First-principles data

Compound & Symmetry & Method & net magnetization [μ_B/atom] \\
\hline
Hf3TiN2 & Pm & r2SCAN & 0.00 \\
zirconium silicon sulfide (ZrSiS) & P4/nmm, no. 129 & r²SCAN+rVV10 & 0.00 \\
K$_{3}$Tl$_{3}$SnO$_{8}$ & R-3m, no. 166 & r2SCAN & 0.00 \\
Hg$_{16}$ZnBe$_{15}$Te$_{32}$ & I-4, no. 82 & HSEsol & 0.00 \\